DFT results

When NbWRuCo$_{5}$ in Pmm2 is calculated with DFT-LDA (remark: doubtful: the average over energy may be far from the value at the Fermi level itself, and can even change the other way), the electronic density of states near the Fermi level (within about 0.2 eV) is 0.922 states/eV per atom.